pristine AlN (10-10) facet, surface Al atom (bonded to 3 N, and to Cl of the adsorbate; level with the adsorbate-free surface's top heavy atom; one of 2 alike) beside reacted Si2Cl6 (split into Cl4Si2 (on Al and N) and 2 × Cl (on Al)), coverage 1.08 per nm² | HSE06 ΔSCF on r2SCAN+rVV10 geometries (remark: its lab check passed, but had no case like this; its calibration, in a metal, may not carry over; other products may be lower) | Al 2p3/2 core-level binding energy (CLBE, from the surface's pre-adsorption vacuum level, aligned to one measured peak) 79.20 eV
clean α-Al2O3(0001), surface Al atom (bonded to 5 O; 0.7 Å below the adsorbate-free surface's top heavy atom) beside intact adsorbed SnCl4, coverage 0.73 per nm² | PBEsol ΔSCF on r2SCAN+rVV10 geometries (remark: its lab check passed, but had no case like this; partly dissociated, with a bond stretched by over 18%; its calibration, in a metal, may not carry over; at best metastable, as a reacted form is lower) | Al 2p3/2 core-level binding energy (CLBE, from the surface's pre-adsorption vacuum level, aligned to one measured peak) 78.31 eV